When O vacancy with added Cl near the amorphous La₂O₃/amorphous SiO₂ interface (within non-crystalline La₂O₃, 1.8 Å from interface no. 1) is calculated with r2SCAN (remark: one site in one model; the defect moves or rebonds away from this site; a lower structure may be missing; includes a wider rearrangement of the stack; not checked against measurements), the passivation reaction energy (negative if exothermic) exchanging atoms with Cl2 molecules (Fermi level at mid-gap of amorphous La2O3) is -2.57 eV and the passivation reaction energy (negative if exothermic) from HCl, releasing 1/2 H2 (Fermi level at mid-gap of amorphous La2O3) is -1.60 eV.

When an O vacancy with added Cl near the interface of amorphous SiO2 on β-Ga2O3(-201) (1.0 Å into the β-Ga2O3 from interface 1) is calculated with HSE06 (remark: one site in one model; not checked against measurements), the passivation reaction energy (negative if exothermic) exchanging atoms with Cl2 molecules (Fermi level at mid-gap of β-Ga2O3) is -1.00 eV and the passivation reaction energy (negative if exothermic) from HCl, releasing 1/2 H2 (Fermi level at mid-gap of β-Ga2O3) is -0.02 eV.

We ran HISS on an O vacancy with added Cl near the interface of SiO₂ on the polar faces of GaN (interface 1, GaN (0001) (Ga face)/amorphous SiO₂, d = 0.7 Å into the SiO₂) (remark: one site in one model; not checked against measurements) and found that its passivation reaction energy (negative if exothermic) exchanging atoms with Cl2 molecules (Fermi level at mid-gap of GaN) is -2.92 eV and its passivation reaction energy (negative if exothermic) from HCl, releasing 1/2 H2 (Fermi level at mid-gap of GaN) is -1.90 eV.

When a Si dangling bond (backed by two Si and one O) with added Cl near the interface of SiO2 on Si0.75Ge0.25(001) strained to Si (z = 0.8 Å into Si₀.₇₅Ge₀.₂₅, with z = 0 at interface 2) is calculated with r2SCAN (remark: one site in one model; the site was built around H, so may be tight; a lower structure may be missing; not checked against measurements), the passivation reaction energy (negative if exothermic) exchanging atoms with Cl2 molecules (Fermi level at mid-gap of Si0.75Ge0.25) is -1.58 eV and the passivation reaction energy (negative if exothermic) from HCl, releasing 1/2 H2 (Fermi level at mid-gap of Si0.75Ge0.25) is -0.61 eV.

We ran HSE06 on an As vacancy–Cl complex in the interface region of Al₂O₃ on the As-terminated (001) surface of In₀.₅Ga₀.₅As (in the In₀.₅Ga₀.₅As, 1.1 Å away from interface 1 with Al₂O₃, top (001) face, arsenic termination) (remark: one site in one model; not checked against measurements) and found that its passivation reaction energy (negative if exothermic) exchanging atoms with Cl2 molecules (Fermi level at mid-gap of In0.5Ga0.5As) is -2.54 eV and its passivation reaction energy (negative if exothermic) from HCl, releasing 1/2 H2 (Fermi level at mid-gap of In0.5Ga0.5As) is -1.56 eV.

When a Ge dangling bond (backed by three O) with added Cl near the interface of nitrided GeO2 on Ge(001) (within non-crystalline GeO₂, 5.1 Å from interface no. 1) is calculated with HSE06 (remark: one site in one model; the defect moves or rebonds away from this site; the site was built around H, so may be tight; a lower structure may be missing; not checked against measurements), the passivation reaction energy (negative if exothermic) exchanging atoms with Cl2 molecules (Fermi level at mid-gap of Ge) is -2.31 eV and the passivation reaction energy (negative if exothermic) from HCl, releasing 1/2 H2 (Fermi level at mid-gap of Ge) is -1.33 eV.